Computed values

At the r²SCAN+rVV10 level, the etch step (*O)SiF3 + HF(g) + H2O(g) → *OH + H2O(g) + SiF4(g) (HF breaking the last Si-O back bond, with H2O as the proton's relay; once the site has reacted with 2 HF) on α-quartz SiO2(10-10) at 7.6 vicinal silanol groups/nm² (1.31 nm² cell) (remark: the saddle covers only a later part of the step) shows a ZPE correction to E_a (adsorbed state → TS) of 0.01 eV and a ΔZPE (separated reactants → TS) of 0.17 eV.